Q: What does HSE06 give for an interface-adjacent As vacancy in the Al$_2$O$_3$/In$_{0.5}$Ga$_{0.5}$As(001) heterostructure with a cation-terminated In$_{0.5}$Ga$_{0.5}$As surface (IF 1, upper cation-terminated (001) In$_{0.5}$Ga$_{0.5}$As face against Al$_2$O$_3$, depth 2.0 Å in In$_{0.5}$Ga$_{0.5}$As, NN: 2 Ga, 2 In) (remark: one site in one model; one charge is only metastable; includes a wider rearrangement of the stack; this method missed its lab check; includes rebonding)?
A: The vertical trap level above E$_V$ of In$_{0.5}$Ga$_{0.5}$As, charge state -2 → -1 is 0.89 eV, the relaxation energy after the vertical transition from charge -2 to -1 is 1.05 eV and the configuration coordinate displacement ΔQ for the -1/-2 transition is 41.4 amu^½ Å.